LiScSe2 (#156) by r2SCAN+rVV10 => lowest optical vibration at Γ 111 cm⁻¹, highest vibration at Γ, with the longitudinal shift 444 cm⁻¹
CaSn2O5 (#63) by r2SCAN meta-GGA => magnetic moment 0.00 μB/atom
PbGeSe2 (#166) by r2SCAN with spin-orbit coupling => inversion energy by r2SCAN (negative if inverted) -0.02 eV
Ca2PdTiO6 (#146) by HSE06 hybrid DFT => calculated least direct gap 3.44 eV
Bi(C2O4)F (#12) by r2SCAN, of the electrons alone, at long wavelengths => refractive index 1.780, birefringence 0.490
CHAsO (#36) by HSE06 hybrid DFT => calculated band gap 3.84 eV
CaPdBr6 (#148) by rev-vdW-DF2 => magnetic moment 0.00 μB/atom
YIr3B (#221) by r2SCAN, from the optical spectrum => plasma energy of the free electrons 4.04 eV
YCuO3 (#194) by r2SCAN meta-GGA => volume 12.2 Å³/atom
BiBr3 (Pnnm) by HSE06 hybrid DFT => calculated least direct gap 3.31 eV
O3-NaTiS2 (R-3m) by r2SCAN meta-GGA (remark: the magnetic order is undecided) => largest atomic moment 0.77 μB, size of the spin polarisation at Fermi level 0.0 %
PbPdSi(P2O7)2 (#11) by r2SCAN+rVV10 => formation energy -2.24 eV/atom
Tl3NbO4 (#173) by HSE06 hybrid DFT => calculated band gap 2.80 eV
CsPb2F5 (#139) by HSE06 hybrid DFT => calculated least direct gap 4.77 eV
La4Mg2Be3Si5 (#38) by r2SCAN meta-GGA => formation energy -0.58 eV/atom
wolframite-type ScNbO4 (P2/c) by r2SCAN meta-GGA => volume 11.6 Å³/atom
IBrCl2 (P-1) by rev-vdW-DF2 => magnetic moment 0.00 μB/atom
CoNi3Be4 (#229) by r2SCAN meta-GGA => resistivity at 300 K of a square wire 8 nm wide in r2SCAN 26.6 μΩ cm
CeZrN2Se (#156) by r2SCAN meta-GGA => volume 17.0 Å³/atom
Ho2MgTiO6 (#11) by r2SCAN meta-GGA => electronic permittivity 4.53, lowest optical vibration at Γ 87 cm⁻¹, highest vibration at Γ, with the longitudinal shift 728 cm⁻¹, mean frequency of the polar vibrations 174 cm⁻¹
NiPS4 (#132) by r2SCAN meta-GGA => magnetic moment 0.00 μB/atom
SiAsCl (#31) by rev-vdW-DF2 => formation energy -0.55 eV/atom
NiCuAl2Si2 (#160) by r2SCAN meta-GGA => volume 14.1 Å³/atom
Ga6S7 (#156) by r2SCAN, of the electrons alone, at long wavelengths => refractive index 2.378, birefringence 0.380
Cu2Se (P43212) by r2SCAN+rVV10 => density 7.10 g/cm³, cohesive energy 3.74 eV/atom [expt.: Cu2Se (cubic C1, Fm-3m): density 6.84 g/cm³; Cu2Se (phase not stated): cohesive energy 3.34 eV per atom (heats of formation)]
K6MgO4 (P63mc) by r2SCAN meta-GGA => volume 18.5 Å³/atom
Li5Al3Si2P2 (#119) by HSE06 hybrid DFT => calculated band gap 1.03 eV
NaPO3 (#4) by HSE06 hybrid DFT => calculated least direct gap 7.36 eV
La2TiO3S2 (#8) by an independent-particle absorption spectrum (r2SCAN, shifted to G0W0's gap) => spread of the onset of absorption between polarisations 0.23 eV, calculated height of the onset of absorption above the band gap 0.15 eV
Rb2Zn3Te2Se2 (#5) by HSE06 hybrid DFT => formation energy -0.91 eV/atom
Y2NiO2 (#139) by r2SCAN meta-GGA => volume 17.4 Å³/atom
NbS2Br2 (#12) by HSE06 hybrid DFT => calculated band gap 2.36 eV